Computed values

crystal & functional & ΦBn [eV] \\
\hline
film of cobalt aluminide (110) on TiO2-terminated strontium titanate (001) & r²SCAN+rVV10 with HSE06 band edges & 0.16 \\